| compound | space group | system | functional | remark | result |
|---|---|---|---|---|---|
| wurtzite GaN | P63mc | defect pair of Fe incorporated on the Ga sublattice and Ge incorporated on the Ga sublattice, net spin moment: 5 μB for charge +1, 4 μB for charge 0 | HSE06 + one-dimensional multiphonon theory | other routes probably dominate; such values missed their lab check badly, and real capture can be far faster | σp (direct multiphonon, 450 K, q = 0) 6.8e-24 cm²; hole capture coefficient Cp at room temperature by direct multiphonon capture, initial charge state 0 1.4e-17 cm³/s; Ea(σp) near 300 K, q = 0 before capture 0.07 eV |
| sinoite (Si2N2O) | - | vanadium incorporated on the Si sublattice, net spin moment: 1 μB for charge 0, 2 μB for charge -1 | HSE06 + one-dimensional multiphonon theory | other routes probably dominate; such values missed their lab check badly, and real capture can be far faster | σp (direct multiphonon, 450 K, q = -1) 5.3e-22 cm²; hole capture coefficient Cp at room temperature by direct multiphonon capture, initial charge state -1 1e-15 cm³/s; Ea(σp) near 300 K, q = -1 before capture 0.06 eV |